Calculated properties

monoclinic VMn2S4 in C2/m, No. 12 was studied in DFT (r2SCAN), where its cell volume per atom equals 17.7 Å^3/atom.
Within rVV10, Sb_Bi in monoclinic BiTeO3I in P2_1/c, No. 14 (1 in every 4 substituted) (remark: doubtful: the cell isn't fully relaxed) is found to have a substitution energy of 0.40 eV.